Compound, Case, Functional, Remark, Result
amorphous InZnO_x (In/Zn = 1/5), "Zn atom (with a share of the trapped electrons; neighbours O at 2.01, 2.08 and 2.15 Å; nearest metal In at 2.61 Å; 5.16 Å from the defect) at interstitial H (charge -1; as a hydroxyl; nearest metals Zn at 2.3 Å, Zn at 2.5 Å, Zn at 2.5 Å, Zn at 2.5 Å and In at 2.8 Å)", HSE06 on r2SCAN geometries, "such values missed their lab check; a learned potential made the glass; it may ionize in a larger cell; metals trap two of the electrons, and in HSE06 such forms are almost never as stable as charge +1; includes a lasting rearrangement of the glass", zinc-67 quadrupolar coupling C_Q -15.8 MHz; ηQ 0.15
a-InGaZnO (In:Ga:Zn = 2:1:3), "Zn atom (bonded to 4 O at 1.91 to 2.03 Å), no defects, quench #4", LAK on r2SCAN geometries, such values missed their lab check; a learned potential made the glass, zinc-67 quadrupolar coupling C_Q 20.2 MHz
amorphous GaZnO_x (Ga/Zn = 1/2), "Zn atom (neighbours O at 1.85, 1.90, 2.03 and 2.31 Å; nearest metal Zn at 2.82 Å; 2.3 Å from the defect) at an O vacancy (charge +2; the missing O was bonded to 1 Ga and 2 Zn; nearest metals Zn at 2.3 Å, Zn at 2.6 Å, Ga at 2.9 Å, Zn at 3.1 Å and Zn at 3.1 Å)", DFT-r2SCAN, "such values missed their lab check; a learned potential made the glass; the sign means little, as η is near 1", zinc-67 quadrupolar coupling C_Q 38.8 MHz; ηQ 0.98
a-InGaZnO (In:Ga:Zn = 2:3:1), "Zn atom (bonded to 5 O; to 4 O without the defect; 2.58 Å from the defect) at an O vacancy (charge +2; the missing O was bonded to 2 In, 1 Ga and 1 Zn; nearest metals In at 2.1 Å, Ga at 2.2 Å, In at 2.3 Å, Zn at 2.6 Å and In at 3.2 Å)", DFT-r2SCAN, such values missed their lab check; a learned potential made the glass, zinc-67 quadrupolar coupling C_Q 14.3 MHz; ηQ 0.30
a-InGaZnO (In:Ga:Zn = 1:4:1), "Zn atom (bonded to 5 O and 1 H; to 5 O without the defect; 1.91 Å from the defect) at interstitial H (charge -1; as H on metal; nearest metals Ga at 1.7 Å, Zn at 1.9 Å, Ga at 2.5 Å, Ga at 2.6 Å and Ga at 3.2 Å)", DFT-r2SCAN, such values missed their lab check; a learned potential made the glass; usually not the lowest form at this charge, zinc-67 quadrupolar coupling C_Q 9.5 MHz; ηQ 0.42
amorphous InZnO_x (In/Zn = 1/2), "Zn atom (bonded to 4 O and 1 H; to 4 O without the defect; 1.79 Å from the defect) at interstitial H (charge -1; as H on metal; nearest metals Zn at 1.6 Å, Zn at 1.8 Å, Zn at 2.5 Å, In at 2.9 Å and Zn at 3.3 Å)", LAK on r2SCAN geometries, such values missed their lab check; a learned potential made the glass; usually not the lowest form at this charge, zinc-67 quadrupolar coupling C_Q 20.4 MHz
amorphous GaZnO_x (Ga/Zn = 1/5), "Zn atom (bonded to 4 O; 3.04 Å from the defect) at interstitial H (charge -1; as a hydroxyl; nearest metals Ga at 2.4 Å, Zn at 2.4 Å, Zn at 2.8 Å, Zn at 3.0 Å and Zn at 3.1 Å)", HSE06 on r2SCAN geometries, "such values missed their lab check; a learned potential made the glass; metals trap two of the electrons, and in HSE06 such forms are almost never as stable as charge +1; includes a lasting rearrangement of the glass", zinc-67 quadrupolar coupling C_Q 20.9 MHz
a-InGaZnO (In:Ga:Zn = 1:3:6), "Zn atom (bonded to 5 O; 3.91 Å from the defect) at an O vacancy with one H 4.0 Å away (charge -1; as H on metal; the missing O was bonded to 2 Ga and 2 Zn; the metals nearest to the vacant site are Ga at 1.3 Å, Zn at 1.8 Å, Zn at 2.0 Å, Zn at 3.1 Å and Ga at 3.6 Å)", DFT-r2SCAN, "such values missed their lab check; a learned potential made the glass; metals trap two of the electrons, and in HSE06 such forms are almost never as stable as charge +1; includes a lasting rearrangement of the glass", zinc-67 quadrupolar coupling C_Q 17.2 MHz; ηQ 0.69